the (100) FeB-type titanium monosilicide surface (13.1 Å film) was studied in DFT (PBEsol), where its DOS within ~0.2 eV of EF equals 0.559 states/eV per atom.

the (010) Si6C3SnGe2 surface (Cm, No. 8) (10.8 Å film) was studied in DFT (PBE), where its DOS within ~0.2 eV of EF equals 0.243 states/eV per atom.